Calculations on C₅Cl₃MnO₅Sn [P2₁/c, No. 14] with HSE06 hybrid DFT yield a calculated smallest valence-to-conduction band gap at the same k-point of 4.693 eV.
With r2SCAN meta-GGA, we obtain for Ti₄AlSiC₂ [P-6m2, No. 187] an enthalpy of formation of -0.9 eV/atom.
With GGA-PBEsol, we obtain for Al₈PAs₃Sb₄ [C2, No. 5] ([010] axis strained uniaxially by -0.75%) a calculated VBM–CBM gap of 1.1 eV.
Calculations on D019 WIr₃ [P6₃/mmc, No. 194] (shear strain of +4.5% between the [11-20] and [1-100] directions) with mBEEF yield a density of states within about 0.2 eV of the Fermi energy of 0.530 states/eV per atom.